Computed values

With GW (G₀W₀@PBE), we obtain for Li2O (Fm-3m) (+2% biaxial strain in the (111) plane) a calculated min. direct gap of 7.618 eV.

With HSE06 hybrid DFT, we obtain for a sheet of HfS3 a calculated min. direct gap of 2.001 eV.